rVV10 predicts that Ti3TeS5 in Cm has a density of states within about 0.4 eV of the Fermi level of 0.633 states/eV per atom, a shear modulus (Hill average) of 19.12 GPa, a Young's modulus (Hill average) of 49.59 GPa, a highest zone-centre vibration of the computed cell of 375.8 cm⁻¹ and a Poisson's ratio (Hill average) of 0.297. rev-vdW-DF2 gives MgLa2N2 in Fmmm a density of states within about 0.4 eV of the Fermi level of 0.366 states/eV per atom. PBEsol predicts that ZrPt6Si4 in P-6m2 (fixed ZrNi6Si4 cell) (remark: doubtful: the average over energy may be far from the value at the Fermi level itself, and can even change the other way) has a density of states within about 0.4 eV of the Fermi level of 0.328 states/eV per atom. vdW-DF2 predicts that Co2CuIn in P4/mmm has a density of states within about 0.4 eV of the Fermi level of 1.228 states/eV per atom, a spin polarisation near the Fermi level of -70.52 % and a largest spin moment on one atom of 1.365 μB.